Calculated properties

Cu2AlCrO4 (P-3m1, trigonal) was studied in r2SCAN+U shifted to the HSE06 gap, where its n_o(589 nm) equals 2.47 and its refractive index n in the crystallographic c direction at λ = 589 nm equals 2.19.
Within DFT (r2SCAN), MgHfB4 (Immm, orthorhombic) is found to have an imaginary part of the interband dielectric function at 0.5 eV of 4.4, an imaginary part of the interband dielectric function at 0.75 eV of 7.9, an imaginary part of the interband dielectric function at 1 eV of 12, an imaginary part of the interband dielectric function at 1.25 eV of 14, an imaginary part of the interband dielectric function at 1.5 eV of 17 and an imaginary part of the interband dielectric function at 2 eV of 14.